Cu2MgSiSeS3 (space group Cm, No. 8), aluminum-on-magnesium substitution (Al_Mg) | r²SCAN with HSE06 band edges | unpaired electrons (charge +1): 0.00 | unpaired electrons (charge 0): 1 | unpaired electrons (charge -1): 0.00
C (space group R-3m) | r²SCAN+rVV10 | layer thickness between outermost nuclei: 6.25 Å | layer strain when freed: 0.0 % | layer spacing in the crystal: 8.17 Å | shortest contact between layers: 3.38 Å
(GaxAl1−x)2Se3 (x = 0.625) (space group Cc, No. 9), randomly mixed alloy | r2SCAN | formation energy: -0.8 eV/atom
ScAlTeO6 (space group P-31c, No. 163), antimony-on-tellurium substitution (Sb_Te) | HSE06 (remark: further charges may be stable) | transition level above valence band (0/-1): 0.89 eV | transition level below conduction band (0/-1): 4.40 eV
CuTi2O2(PO4)2 (space group P21/c), (100) surface, ending in half a plane of Cu over O, from the bulk band edges | r2SCAN | ionization potential: 7.7 eV
CaLaMgZn (1 0 0) surface (space group P4mm, No. 99), CaLa-terminated, with MgZn beneath | r2SCAN | work function: 2.8 eV
monoclinic HfO2, carbon-sulfur pair (C_O–S_O) | r2SCAN (remark: a level of C_O–S_O may be missing) | metastable transition level above valence band (+3/+2): 1.42 eV | metastable transition level above valence band (0/-1): 3.39 eV | metastable transition level above valence band (-1/-2): 2.65 eV
CdZn4Te4Se (space group Imm2, No. 44), fluorine-on-tellurium substitution (F_Te), site 4d at 0 0.3 0.28 | HSE06 | transition level above valence band (+1/-1): 1.50 eV | transition level below conduction band (+1/-1): 0.53 eV